First-principles data

CuSc4MnSe8 (space group R3m) was studied in r2SCAN+rVV10, where its DOS within ~0.4 eV of EF equals 0.183 states/eV per atom, its DOS spin polarization near EF equals 80.86 % and its maximum spin magnetic moment on a single atom equals 4.174 Bohr magnetons.

Within PBEsol, HfGe7N8O4 (space group Imm2) (remark: without LO-TO splitting) is found to have a maximum zone-center phonon frequency (no LO-TO splitting) of 996 1/cm.

Within HSE06, Ba5Sr3Ca2Zn2 (space group Imm2) (remark: doubtful: it includes the strain energy of another functional's geometry) is found to have a ΔHf of -0.04 eV per atom.

InGa4N3Sb2 (space group Imm2) was studied in PBEsol, where its ΔHf equals -0.07 eV per atom.